Computed values

| Formula | Space group | Method | Remark | Volume [Å³ per atom] |
|---|---|---|---|---|
| Mg3ZnC4N8 | No. 166 | DFT-PBEsol | - | 10.8 |
| Ni4Mn3Fe | No. 139 | PET-OMat-S (machine-learned potential) | doubtful: it relaxed to a cell whose proportions differ from the given one's by over 8% | 12.1 |